First-principles data

amorphous InGaZnO4 generated with a cooling rate of 270 K/ps, In atom (neighbours O at 2.12, 2.15, 2.18, 2.21, 2.28 and 2.28 Å; nearest metal Zn at 3.05 Å; 5.17 Å from the defect) at an O vacancy (charge +1; the missing O was bonded to 2 In and 1 Ga; nearest metals In at 1.1 Å, In at 2.4 Å, Ga at 2.9 Å, Ga at 3.3 Å and Zn at 3.7 Å) by LAK on r2SCAN geometries (remark: a learned potential made the glass; the structure isn't a minimum in HSE06; this form is never the stable one in HSE06) => s-orbital spin population in the atom's PAW sphere 0.001 electrons, l = 1 projected spin population in the atom's PAW augmentation sphere 0.001 electrons, on-site d spin population (PAW sphere) 0.000 electrons